bixbyite In2O3 (No. 206), vacancy–F complex (v_In–F_O), charge -1, spin 1/2, on the In site with 6 O at a mean 2.19 Å, about C1 symmetry, nucleus: In with 6 O at 2.13 to 2.26 Å, 4.76 Å from the atom with the most spin; r2SCAN on HSE06 geometries (remark: this charge is never the stable one; the isotropic part lacks core polarization); indium-115 isotropic HFC constant -40.3 MHz; axial hyperfine parameter b for indium-115 (with A∥ = a + 2b) 2.04 MHz